Computed values

- Rb3Y2(AsO4)3 in C2, spin-paired calculation: DFT-r2SCAN average volume per atom 15.7 A^3/atom